DFT results

| Compound | Case | Method | Remark | O 1s chemical shift in binding energy, referenced to the average of all O sites in the defect-free film [eV] |
|---|---|---|---|---|
| amorphous phase of InGaZnO4 (270 K/ps quench) | O atom (neighbours Ga at 1.78 Å (which has 3 O), Ga at 1.90 Å (4 O), In at 2.26 Å (5 O); 2.83 Å from the defect) at an O vacancy (charge +2; the missing O was bonded to 1 In, 1 Ga and 2 Zn; nearest metals In at 2.2 Å, Ga at 2.4 Å, Zn at 2.4 Å, Zn at 2.5 Å and In at 3.6 Å) | HSE06 ΔSCF on r2SCAN geometries | not checked against measurements; a learned potential made the glass; without the cell's charged background, about 0.2 eV higher per unit of positive charge | 1.37 |